First-principles data

compound & space group & system & theory & result \\
\hline
orthorhombic ordered SnSe$_{0.5}$S$_{0.5}$ & No. 26 & - & r²SCAN, averaged at 300 K & ⟨m$_{h}$*⟩ 0.38 m_e \\
trigonal SnZrS$_{4}$ & No. 164 & gap: HSE06, wavelength: 589, thickness: 500 & r²SCAN+rVV10 with independent particles and HSE06's gap & variation of the optical absorption onset with polarisation 0.02 eV; absorption coefficient at 589 nm 0.00 per μm; photovoltaic efficiency limit for an absorber thickness of 500 nm 8.3 %; high-frequency dielectric constant ε$_{∞}$ in the independent-particle approximation 7.62 \\